First-principles data

Q: What does transition-state theory with Eckart tunneling on PW6B95-D3(BJ)//ωB97X-D3(BJ) give for the gas-phase reaction MoO2I2 + HN(CH3)2 → MoO2(N(CH3)2)I + HI (remark: the same calculation in ωB97M-V missed its lab check on rates)?
A: The log10 of the bimolecular rate constant in cm³/(molecule·s) at 100 °C (high-pressure limit) is -19.9, the log10 of the bimolecular rate constant in cm³/(molecule·s) at 200 °C (high-pressure limit) is -18.7, the log10 of the bimolecular rate constant in cm³/(molecule·s) at 300 °C (high-pressure limit) is -17.9 and the log10 of the bimolecular rate constant in cm³/(molecule·s) at 400 °C (high-pressure limit) is -17.4.

Task: estimate the transition-state theory with Eckart tunneling on PW6B95-D3(BJ)//ωB97X-D3(BJ) result for the gas-phase protolysis SiH2I2 + HN(CH3)2 → SiHI2N(CH3)2 + H2 (remark: the same calculation in ωB97M-V missed its lab check on rates).
Answer: log10 of the bimolecular rate constant in cm³/(molecule·s) at 100 °C (high-pressure limit) -30.1, log10 of the bimolecular rate constant in cm³/(molecule·s) at 200 °C (high-pressure limit) -27.1, log10 of the bimolecular rate constant in cm³/(molecule·s) at 300 °C (high-pressure limit) -25.0 and log10 of the bimolecular rate constant in cm³/(molecule·s) at 400 °C (high-pressure limit) -23.4

Task: estimate the transition-state theory with Eckart tunneling on r2SCAN-D4//ωB97X-D3(BJ) result for the vapor-phase abstraction reaction of Si(CH3)4 with oxygen atoms producing Si(CH2)(CH3)3 and OH.
Answer: log10 of the bimolecular rate constant in cm³/(molecule·s) at 100 °C (high-pressure limit) -9.3, log10 of the bimolecular rate constant in cm³/(molecule·s) at 200 °C (high-pressure limit) -9.3, log10 of the bimolecular rate constant in cm³/(molecule·s) at 300 °C (high-pressure limit) -9.4 and log10 of the bimolecular rate constant in cm³/(molecule·s) at 400 °C (high-pressure limit) -9.6

Task: estimate the transition-state theory with Eckart tunneling on PBE0-D3(BJ)//ωB97X-D3(BJ) result for the gas-phase formation of SiCl(CH2CH3)3 and Zn(C2H5)(CH3) from SiCl(CH2CH3)2(CH3) and Zn(C2H5)2 via ligand exchange (remark: not checked against measurements; a lower saddle may exist).
Answer: log10 of the bimolecular rate constant in cm³/(molecule·s) at 100 °C (high-pressure limit) -41.5, log10 of the bimolecular rate constant in cm³/(molecule·s) at 200 °C (high-pressure limit) -36.4, log10 of the bimolecular rate constant in cm³/(molecule·s) at 300 °C (high-pressure limit) -33.0 and log10 of the bimolecular rate constant in cm³/(molecule·s) at 400 °C (high-pressure limit) -30.6